Formula & Symmetry & Case & Functional & Remark & Result & lab value \\
\hline
Fe3Pt & Pm-3n & - & r2SCAN meta-GGA & - & shear elastic modulus 89 GPa; elastic modulus (E) 232 GPa & - \\
CoPtIn & Cmcm & - & r2SCAN meta-GGA & - & shear elastic modulus 39 GPa; elastic modulus (E) 106 GPa & - \\
PaIr3B2 & P6/mmm & - & r2SCAN meta-GGA & - & shear elastic modulus 164 GPa; elastic modulus (E) 412 GPa & - \\
NdMo2O7 & P42/mnm & - & r2SCAN meta-GGA & 4f levels left out & calculated E_gap 0.0 eV & - \\
(10-11) Lu2Co3Ru surface & P63/mmc & - & r2SCAN meta-GGA & - & specific surface energy 1.9 J/m² & - \\
ZnGa(CN2)N & Pmc21 & - & r2SCAN+rVV10 & - & ΔE_f -0.3 eV per atom & - \\
Ca2ZrO3 & R-3 & - & r2SCAN meta-GGA & - & ρ 4.44 g cm⁻³; energy relative to competing phases 103 meV per atom; atomization energy per atom 6.08 eV per atom & - \\
Li2IrTeSe5 & P-1 & - & r2SCAN meta-GGA & - & ρ 6.17 g cm⁻³; energy relative to competing phases 51 meV per atom; atomization energy per atom 3.38 eV per atom; N(E_F) 0.49 per eV per atom & - \\
(1 1 0) Heusler Fe2TiAl surface & - & - & r2SCAN meta-GGA & - & specific surface energy 2.1 J/m² & - \\
Ca2FeAl2Si3O12(OH) & P21/m & - & r2SCAN+U & - & ρ 3.48 g cm⁻³; energy relative to competing phases 0 meV per atom & density = 3.4 g/cm³ (epidote) \\
Mn3AlAs3 & Cm & - & r2SCAN meta-GGA & - & volume 22 Å³ per atom & - \\
PtHfIrO6 & Pmn21 & - & PET-OMat, harmonic, on a structure that the potential relaxed and DFT didn't & - & lowest Γ-point optical phonon frequency from a machine-learned potential (negative if imaginary) 17 cm⁻¹; ML-potential frequency of the top Gamma-point phonon excluding the LO shift 789 cm⁻¹; lowest phonon frequency at cell-doubling wavevectors from a machine-learning potential (negative if imaginary) 9 cm⁻¹; frequency of the most unstable phonon mode with a machine-learned interatomic potential (negative, or 0 if all modes are stable) 0 cm⁻¹; phonon ω_max (MLIP) 802 cm⁻¹; mean phonon frequency ⟨ω⟩ (MLIP) 378 cm⁻¹ & - \\
LiCu5Al6Te12 & C2 & - & r2SCAN meta-GGA & - & K_0 46 GPa & - \\
MnCo2Pt & Fm-3m & - & r2SCAN meta-GGA & - & calculated E_gap 0.0 eV & - \\
Ca10Cr6BO26 & P-1 & - & r2SCAN meta-GGA & - & ρ 3.35 g cm⁻³; energy relative to competing phases 33 meV per atom; atomization energy per atom 5.56 eV per atom; N(E_F) 0.22 per eV per atom & - \\
NaTlBr4 & P21/c & (012) surface & r2SCAN+rVV10 & - & specific surface energy 0.1 J/m² & - \\